Computed values

F at the Σ5 (001) twist grain boundary in fcc Rh, substituting on the most open Rh site, one solute atom per 0.72 nm² by r²SCAN (remark: this method missed its lab check) → segregation energy ΔE_seg from a bulk Rh substitutional site (negative if bound) -0.91 eV